Computed values

tetragonal TiCoNiZn (space group I-4m2, tetragonal) / PBEsol / electronic density of states near the Fermi level (within about 0.4 eV) 0.584 states/eV per atom
Ir4Cu (space group I4/m), (101) surface, 12.8 Å film / r²SCAN / computed band gap 0.00 eV
orthorhombic LaRhSn2 (space group Cmcm, orthorhombic) / r²SCAN / enthalpy of formation -0.85 eV atom⁻¹
HfRh6Ge3P (space group P-6m2), As substituting for Ge, 1 in 9 / r²SCAN / lattice parameter a 7.049 Å / unit-cell edge length c 3.758 Å / average distance from the dopant site to its 6 nearest neighbors 2.487 Å / atomic volume change ΔΩ/Ω_0 0.153 %
rhombohedral ZnAlPS (space group R3m, rhombohedral) / r²SCAN / mean atomic volume 20.0 Å3/atom
bixbyite indium oxide (space group Ia-3, cubic), Ge_In center (site 1 of 2), 1 out of 16 / HSE06 (remark: doubtful: it includes the strain energy of another functional's geometry) / substitution energy 1.08 eV
rhombohedral MnCo3 (space group R-3m, rhombohedral), (0001) face, 9.9 Å slab / HSE06 / computed band gap 0.00 eV
BaCaZn, (110)-oriented film, ≈11 Å thick, Ba → Eu substitution at the outermost Ba sites / PBEsol / WF 2.92 eV
orthorhombic MgY3Ir2RhZn2 (space group Amm2, orthorhombic), (010) face, 18.5 Å slab / SG4 / WF 2.85 eV
NaCuC2 (space group P4/mmm) / HISS / computed band gap 2.57 eV
Fe2AlB2 (space group Cmmm), Zn substituting for Al, 20% Zn / PBEsol / electronic density of states near the Fermi level (within about 0.4 eV) 0.496 states/eV per atom / spin polarization around the Fermi energy -4.30 % / cell spin magnetic moment 12.08 Bohr magnetons / maximum atom-resolved spin moment 1.231 Bohr magnetons
tetragonal PdZnIn4 (space group P4/mmm, tetragonal), (101) face, 3.7 Å slab / EV93 / computed band gap 0.00 eV
hexagonal NbMo3S4Se4 (space group P-6m2, hexagonal) / r²SCAN / electronic density of states near the Fermi level (within about 0.4 eV) 0.209 states/eV per atom
rhombohedral Ba2Pd6AuB (space group R-3m, rhombohedral), Ag_Pd center, 1 out of 24 / PBEsol / electronic density of states near the Fermi level (within about 0.4 eV) 0.283 states/eV per atom
TiVO4 (space group C2221), (110) surface, 9.2 Å film / PBEsol / electronic density of states near the Fermi level (within about 0.2 eV) 0.329 states/eV per atom / spin polarization around the Fermi energy 77.09 % / maximum atom-resolved spin moment 1.088 Bohr magnetons
InGa3Al3N7 (space group R3m), neutral Ga vacancy (site 2 of 3), 42-atom cell, from the pure elements / optB86b-vdW (remark: doubtful: it includes the strain energy of another functional's geometry) / energy of formation 7.29 eV
Rb2NaRhBr6, (10-10) film, about 13 Å thick (on the ordered crystal's own axes), with Cs for the outermost Rb / r²SCAN / computed band gap 1.89 eV
AuGaSe2 (space group Pna21), (010) surface, 4.3 Å film / HSE06 / surface energy γ -0.06 J/m^2
cubic HfCrRuAl (space group F-43m, cubic), Mo_Cr center, 1 out of 8 / LDA (remark: doubtful: the moment doesn't fit the electron count, so bands are partly filled on this k-mesh) / cell spin magnetic moment 23.3 Bohr magnetons / maximum atom-resolved spin moment 2.744 Bohr magnetons
monoclinic Mg3Cd3S2Se4 (space group Cm, monoclinic) / PBEsol / computed largest E_g near the Fermi energy 1.544 eV / computed highest occupied to lowest unoccupied eigenvalue gap 1.544 eV
monoclinic ordered Sn2Cd0.5Hg0.5SeTe2 (space group C2, monoclinic) / LDA / electronic density of states near the Fermi level (within about 0.4 eV) 0.334 states/eV per atom
MgLa2IrO6, (010)-oriented film, ≈8 Å thick, O → Se substitution at the outermost O sites / PBEsol / maximum atom-resolved spin moment 0.184 Bohr magnetons
tetragonal Ba2PdZn3Ga4 (space group P-4m2, tetragonal), neutral V_Ba center, relative to the pure elements, supercell of 30 atoms / HSE06 (remark: doubtful: it includes the strain energy of another functional's geometry) / energy of formation 3.17 eV
orthorhombic IrGaGe2 (space group Cmcm, orthorhombic), (110) face, 10.7 Å slab / r²SCAN / average nearest-neighbor distance 2.480 Å / geometric slab thickness excluding atomic radii 9.399 Å / shortest interatomic contact 2.414 Å